First-principles data

Crystal	Space group	Method	Mean Bader charge (Ru) [e]	Mean Bader charge (H) [e]	Mean Bader charge (C) [e]	Mean Bader charge (O) [e]	Mean Bader charge (I) [e]
C8H7IO2Ru	P-1	r2SCAN+rVV10	0.81	0.09	0.17	-1.20	-0.41